Computed values

Crystal, Symmetry, Case, Method, Remark, Lowest optical phonon at the zone centre (negative if imaginary) [cm⁻¹]
Na2WBr6, Fm-3m, -, HSE06, -, -234.0
Ba4Hf3RuO12, P4/mmm, -, SevenNet-l3i5 (machine-learned potential), -, 55.07
RuInF6, R-3m, -, SevenNet-0 (machine-learned potential), not the ground state, -73.69
Mg3Sn2Se2Te3, C2/m, -, MACE-MPA-0 (machine-learned potential), -, -58.40
InBPAs, Pmn21, -, MACE-MPA-0 (machine-learned potential), -, 61.65
HfZr3Pb2As2, P3m1, -, HSE06, -, 54.84
C2H3P, Cmc21, external pressure of 1.5 GPa, r2SCAN+D3(BJ), -, 88.10
Sr4Zn3Ga, Pmm2, -, PBEsol, -, 40.00